Calculated properties

With r2SCAN with a full core hole, we obtain for an O atom (neighbours Ga at 1.87 Å (which has 5 O), Ga at 2.10 Å (5 O), In at 2.18 Å (6 O)) in amorphous In-Ga-Zn-O (In:Ga:Zn = 1:4:1) (quenched structure 5, no defects, broadening of 1 eV, energy axis shifted so the ZnO peak matches experiment) (remark: such values missed their lab check; a learned potential made the glass) an oxygen K-edge photoabsorption onset (defined by σ reaching 0.25 Mb) of 531.66 eV, an O K-edge absorption centroid position in the 528–548 eV window of 538.05 eV, a position of the 1st of 3 absorption peaks at the O K edge of 533.6 eV, an energy of the 2nd of 3 peaks in the O K-edge XANES of 536.7 eV and a position of the 3rd of 3 oxygen K-edge X-ray absorption peaks of 538.5 eV. With r2SCAN with half a core hole, we obtain for an O atom (neighbours Zn at 1.94 Å (which has 4 O), Ga at 1.95 Å (5 O), Zn at 2.00 Å (5 O), Zn at 2.06 Å (5 O)) in amorphous ternary oxide containing gallium and zinc in a mole ratio of 1 to 2 (quenched structure 3, no defects, broadening of 1 eV, energy axis shifted so the ZnO peak matches experiment) (remark: such values missed their lab check; a learned potential made the glass) an oxygen K-edge photoabsorption onset (defined by σ reaching 0.25 Mb) of 532.42 eV, an O K-edge absorption centroid position in the 528–548 eV window of 539.20 eV, a position of the 1st of 2 absorption peaks at the O K edge of 535.1 eV and an energy of the 2nd of 2 peaks in the O K-edge XANES of 540.8 eV. With LAK with a full core hole on r2SCAN geometries, we obtain for an O atom (of a hydroxyl; neighbours Ga at 1.90 Å (which has 5 O), In at 2.08 Å (5 O); H at 0.966 Å; 0.97 Å from the defect) at interstitial H (charge +1; as a hydroxyl; nearest metals In at 2.5 Å, Ga at 2.5 Å, Ga at 2.7 Å, Ga at 3.1 Å and Ga at 3.1 Å) in amorphous ternary oxide containing indium and gallium in a mole ratio of 1 to 1 (1 eV smearing, energy calibration from the experimental ZnO peak position) (remark: such values missed their lab check; a learned potential made the glass; includes a lasting rearrangement of the glass) an oxygen K-edge photoabsorption onset (defined by σ reaching 0.25 Mb) of 533.62 eV, an O K-edge absorption centroid position in the 528–548 eV window of 539.46 eV, a position of the 1st of 3 absorption peaks at the O K edge of 536.2 eV, an energy of the 2nd of 3 peaks in the O K-edge XANES of 541.0 eV and a position of the 3rd of 3 oxygen K-edge X-ray absorption peaks of 547.2 eV. With r2SCAN with half a core hole, we obtain for an O atom (of a hydroxyl; neighbours Ga at 1.85 Å (which has 4 O), Zn at 2.00 Å (4 O); H at 0.974 Å; 0.97 Å from the defect) at interstitial H (charge +1; as a hydroxyl; nearest metals Ga at 2.4 Å, Zn at 2.5 Å, Ga at 3.2 Å, Ga at 3.3 Å and In at 3.4 Å) in amorphous InGaZnO4 generated with a cooling rate of 270 K/ps (1 eV smearing, energy calibration from the experimental ZnO peak position) (remark: such values missed their lab check; a learned potential made the glass) an oxygen K-edge photoabsorption onset (defined by σ reaching 0.25 Mb) of 534.19 eV, an O K-edge absorption centroid position in the 528–548 eV window of 540.26 eV and an oxygen K-shell absorption peak energy Ep (only peak) of 538.6 eV. With r2SCAN with half a core hole, we obtain for an O atom (neighbours Ga at 1.85 Å (which has 5 O), In at 2.10 Å (5 O), In at 2.15 Å (6 O), Zn at 2.38 Å (5 O)) in amorphous In-Ga-Zn oxide (In:Ga:Zn = 1:1:2) (defect-free, quenched sample 5, 1 eV broadening, energy scale calibrated to ZnO's measured peak) (remark: such values missed their lab check; a learned potential made the glass) an oxygen K-edge photoabsorption onset (defined by σ reaching 0.25 Mb) of 532.07 eV, an O K-edge absorption centroid position in the 528–548 eV window of 538.75 eV, a position of the 1st of 2 absorption peaks at the O K edge of 537.3 eV and an energy of the 2nd of 2 peaks in the O K-edge XANES of 539.2 eV. Calculations on an O atom (neighbours Ga at 1.82 Å (which has 4 O), Ga at 1.83 Å (4 O), Zn at 1.93 Å (4 O)) in amorphous ternary oxide containing gallium and zinc in a mole ratio of 1 to 1 (quenched structure 5, no defects, broadening of 1 eV, energy axis shifted so the ZnO peak matches experiment) with LAK with a full core hole on r2SCAN geometries (remark: such values missed their lab check; a learned potential made the glass) yield an oxygen K-edge photoabsorption onset (defined by σ reaching 0.25 Mb) of 532.87 eV, an O K-edge absorption centroid position in the 528–548 eV window of 538.67 eV, a position of the 1st of 2 absorption peaks at the O K edge of 536.5 eV and an energy of the 2nd of 2 peaks in the O K-edge XANES of 538.1 eV. Calculations on an O atom (neighbours Ga at 1.86 Å (which has 5 O), Ga at 1.90 Å (5 O), In at 2.09 Å (5 O)) in amorphous ternary oxide containing indium and gallium in a mole ratio of 1 to 2 (quenched structure 8, no defects, broadening of 1 eV, energy axis shifted so the ZnO peak matches experiment) with r2SCAN with a full core hole (remark: such values missed their lab check; a learned potential made the glass) yield an oxygen K-edge photoabsorption onset (defined by σ reaching 0.25 Mb) of 532.36 eV, an O K-edge absorption centroid position in the 528–548 eV window of 539.01 eV, a position of the 1st of 4 absorption peaks at the O K edge of 534.1 eV, an energy of the 2nd of 4 peaks in the O K-edge XANES of 537.0 eV, a position of the 3rd of 4 oxygen K-edge X-ray absorption peaks of 540.2 eV and an energy position of peak 4 of 4 in the O K-edge X-ray absorption near-edge structure of 546.7 eV. With r2SCAN with half a core hole, we obtain for an O atom (neighbours In at 2.13 Å (which has 5 O), In at 2.21 Å (5 O), In at 2.22 Å (6 O), In at 2.23 Å (6 O)) in amorphous In-Zn oxide (In:Zn = 5:1) (defect-free, quenched sample 7, 1 eV broadening, energy scale calibrated to ZnO's measured peak) (remark: such values missed their lab check; a learned potential made the glass) an oxygen K-edge photoabsorption onset (defined by σ reaching 0.25 Mb) of 531.38 eV, an O K-edge absorption centroid position in the 528–548 eV window of 538.41 eV, a position of the 1st of 2 absorption peaks at the O K edge of 533.5 eV and an energy of the 2nd of 2 peaks in the O K-edge XANES of 539.0 eV. With r2SCAN with half a core hole, we obtain for an O atom (neighbours Ga at 1.94 Å (which has 3 O), Ga at 1.94 Å (5 O), In at 2.12 Å (6 O); 3.54 Å from the defect) at an O vacancy (charge 0; the missing O was bonded to 3 Ga; nearest metals Ga at 1.9 Å, Ga at 2.2 Å, Ga at 2.4 Å, Ga at 2.6 Å and Ga at 3.9 Å) in amorphous ternary oxide containing indium and gallium in a mole ratio of 1 to 5 (1 eV smearing, energy calibration from the experimental ZnO peak position) (remark: such values missed their lab check; a learned potential made the glass) an oxygen K-edge photoabsorption onset (defined by σ reaching 0.25 Mb) of 531.47 eV, an O K-edge absorption centroid position in the 528–548 eV window of 538.80 eV, a position of the 1st of 3 absorption peaks at the O K edge of 533.5 eV, an energy of the 2nd of 3 peaks in the O K-edge XANES of 536.9 eV and a position of the 3rd of 3 oxygen K-edge X-ray absorption peaks of 540.4 eV. Calculations on an O atom (neighbours Zn at 2.13 Å (which has 4 O), In at 2.16 Å (6 O), In at 2.16 Å (5 O), In at 2.24 Å (6 O); 1.73 Å from the defect) at an O vacancy (charge +2; the missing O was bonded to 3 In and 1 Zn; nearest metals Zn at 2.0 Å, In at 2.4 Å, In at 2.5 Å, In at 2.6 Å and In at 3.3 Å) in amorphous ternary oxide containing indium and zinc in a mole ratio of 2 to 1 (1 eV smearing, energy calibration from the experimental ZnO peak position) with r2SCAN with a full core hole (remark: such values missed their lab check; a learned potential made the glass) yield an oxygen K-edge photoabsorption onset (defined by σ reaching 0.25 Mb) of 531.43 eV, an O K-edge absorption centroid position in the 528–548 eV window of 538.19 eV, a position of the 1st of 3 absorption peaks at the O K edge of 533.7 eV, an energy of the 2nd of 3 peaks in the O K-edge XANES of 539.6 eV and a position of the 3rd of 3 oxygen K-edge X-ray absorption peaks of 542.8 eV. Calculations on an O atom (neighbours Ga at 1.86 Å (which has 4 O), Zn at 2.06 Å (5 O), In at 2.34 Å (6 O), In at 2.48 Å (5 O)) in amorphous In-Ga-Zn-O (In:Ga:Zn = 3:1:1) (quenched structure 6, no defects, broadening of 1 eV, energy axis shifted so the ZnO peak matches experiment) with LAK with a full core hole on r2SCAN geometries (remark: such values missed their lab check; a learned potential made the glass) yield an oxygen K-edge photoabsorption onset (defined by σ reaching 0.25 Mb) of 531.73 eV, an O K-edge absorption centroid position in the 528–548 eV window of 538.35 eV, a position of the 1st of 4 absorption peaks at the O K edge of 534.3 eV, an energy of the 2nd of 4 peaks in the O K-edge XANES of 538.2 eV, a position of the 3rd of 4 oxygen K-edge X-ray absorption peaks of 540.8 eV and an energy position of peak 4 of 4 in the O K-edge X-ray absorption near-edge structure of 545.3 eV. Calculations on an O atom (neighbours Ga at 1.82 Å (which has 4 O), Ga at 1.83 Å (4 O), Zn at 2.11 Å (5 O); 2.65 Å from the defect) at an O vacancy (charge +2; the missing O was bonded to 3 Ga; nearest metals Ga at 2.3 Å, Ga at 2.3 Å, Ga at 2.6 Å, Ga at 2.8 Å and Ga at 3.5 Å) in amorphous ternary oxide containing gallium and zinc in a mole ratio of 5 to 1 (1 eV smearing, energy calibration from the experimental ZnO peak position) with r2SCAN with half a core hole (remark: such values missed their lab check; a learned potential made the glass) yield an oxygen K-edge photoabsorption onset (defined by σ reaching 0.25 Mb) of 532.37 eV, an O K-edge absorption centroid position in the 528–548 eV window of 539.09 eV, a position of the 1st of 3 absorption peaks at the O K edge of 535.5 eV, an energy of the 2nd of 3 peaks in the O K-edge XANES of 537.2 eV and a position of the 3rd of 3 oxygen K-edge X-ray absorption peaks of 541.8 eV.